Simulation summary

[HSE06] rhombohedral Mg2Zn3SSe4 (R3m), cadmium-for-magnesium substitution (site 2 of 2), 1 of 8 replaced (remark: doubtful: it includes the strain energy of another functional's geometry): substitutional energy = 1.4 eV
[r2SCAN] Hf2Mo3Ge4 (P21/c), As substituting for Ge (next to 1 Ge, 3 Hf and 5 Mo), 1 in 16: substitutional energy = 0.1 eV